{"formula": "ZrGeO4 (101) surface", "sg": "I41/a, #88", "case": "film thickness 4.4 Å", "xc": "PBEsol", "E_surf [J m⁻²]": 1.18}
{"formula": "AlIn3As4", "sg": "P-4m2, #115", "case": "neutral antisite indium on the arsenic sublattice (next to 2 Al and 2 In), pure-element reservoirs, 32-atom supercell", "xc": "PBEsol", "remark": "doubtful", "defect formation enthalpy ΔH_f [eV]": 2.32}
{"formula": "W2Mo", "sg": "I4/mmm", "xc": "PBEsol+DMFT", "highest long-lived on-site d-electron moment in the paramagnetic (PM) phase [μ_B]": 0.056, "instantaneous d-shell moment (maximum over sites) [μ_B]": 1.715, "m*/m_band": 1.031}
{"formula": "Rh3PdLa4", "sg": "Cm, #8", "xc": "r2SCAN", "aggregate shear-wave velocity V_S [km/s]": 1.494, "Debye temperature from elastic wave velocities [K]": 174.1}